Calculated properties

r²SCAN, with faces that a learned potential relaxed and DFT didn't gives Heusler Pd2HfSn an E_f (5 nm NP, from slabs relaxed by MLIP, not DFT) of -0.462 eV atom⁻¹.
r²SCAN, with faces that a learned potential relaxed and DFT didn't gives MgIr2 [P6_3/mmc] (face: (0 0 1)) an E_f (5 nm NP, from slabs relaxed by MLIP, not DFT) of -0.037 eV atom⁻¹.
r²SCAN, with faces that a learned potential relaxed and DFT didn't gives KFe10Ge4As [P4/m] an E_f (5 nm NP, from slabs relaxed by MLIP, not DFT) of 0.195 eV atom⁻¹.
r²SCAN, with faces that a learned potential relaxed and DFT didn't gives Cu2CdGeO4 [I-42m] (face: (0 0 1)) an E_f (5 nm NP, from slabs relaxed by MLIP, not DFT) of -0.982 eV atom⁻¹.
r²SCAN, with faces that a learned potential relaxed and DFT didn't gives Li4Ta4O9 [P-31m] an E_f (5 nm NP, from slabs relaxed by MLIP, not DFT) of -2.557 eV atom⁻¹.
r²SCAN, with faces that a learned potential relaxed and DFT didn't predicts that Ca2Hf3S8 [Pbam] has an E_f (5 nm NP, from slabs relaxed by MLIP, not DFT) of -1.852 eV atom⁻¹.
r²SCAN+rVV10, with faces that a learned potential relaxed and DFT didn't predicts that KSrAuTe [P4/mmm] (face: (0 0 1)) has an E_f (5 nm NP, from slabs relaxed by MLIP, not DFT) of -0.950 eV atom⁻¹.
r²SCAN+rVV10, with faces that a learned potential relaxed and DFT didn't gives HfTa3Ge2C3 [P3m1] an E_f (5 nm NP, from slabs relaxed by MLIP, not DFT) of -0.420 eV atom⁻¹.